compound	system	method	remark	NQCC C_Q for ¹⁷O [MHz]
a-InGaZnO₄ (cooling rate 270 K/ps)	O atom (bonded to 1 In, 2 Ga and 1 Zn at 1.92 to 2.15 Å), undefected host, quenched structure no. 4	r²SCAN with semicore states	such values missed their lab check; a learned potential made the glass	-1.32